DFT results

Crystal & Space group & Method & Remark & net magnetization [μB/atom] \\
\hline
tetragonal Hf₆CsSi₆Sb₄Te₂ & #139 & r²SCAN+rVV10 & - & 0.00 \\
tetragonal barium tantalum molybdenum arsenide (BaTa₁₈Mo₁₆As₄) & #123 & r²SCAN+rVV10 & - & 0.00 \\
tetragonal Cd₁₄SiTe₁₆ & #121 & r²SCAN+rVV10 & - & 0.00 \\
rhombohedral lithium manganese tantalum oxide (LiMnTa₂O₆) & #146 & r2SCAN & - & 0.40 \\
hexagonal scandium cobalt boride (Sc₃Co₁₁B₄) & #191 & r2SCAN & the magnetic order is undecided & 0.58 \\
hexagonal potassium tantalum tungsten nitride (KTa₂W₂N₅) & #187 & PBEsol & - & 0.00 \\
CaFe2O4-type Ga₂CaO₄ & - & r2SCAN & - & 0.00 \\
CoBeB & Pnma & r2SCAN & the magnetic order is undecided & 0.00 \\
triclinic NbGa₂₄B₇N₃₂ & #1 & r2SCAN & - & 0.00 \\
tetragonal Al₂Ge₂TeO₁₀ & #136 & r²SCAN+rVV10 & - & 0.00 \\
hexagonal MgPt intermetallic & #194 & r2SCAN & - & 0.00 \\
orthorhombic magnesium zinc telluride (Mg₂ZnTe₃) & #58 & r²SCAN+rVV10 & - & 0.00 \\
RhPt6Ge & Fm-3m & r2SCAN & - & 0.00 \\
monoclinic zinc iron rhodium oxide (Zn₂Fe₃RhO₈) & #8 & r²SCAN+U & - & 0.36 \\
tetragonal magnesium palladium silicide (Mg₃Pd₄Si) & #123 & r2SCAN & - & 0.00 \\
trigonal Ga₂Ge₂AsTe & #164 & r2SCAN & - & 0.00 \\